MoOsB4(111) [Pmma, #51] / DFT (r2SCAN) / surface energy 3.26 J/m2